Simulation summary

Mo(110)-(2×1) with 0.5 ML of O in threefold hollow sites, surface Mo atom (bonded to O and 10 Mo, and to O of the adsorbate; 1.1 Å below the adsorbate-free surface's top heavy atom) beside intact adsorbed iPrOH, coverage = 0.89/nm2 by r2SCAN on r2SCAN+rVV10 geometries -> Bader atomic charge q(Mo) in the electronic ground state 0.52 e, Bader charge on Mo in the core-hole state, including the charge of the hole 0.08 e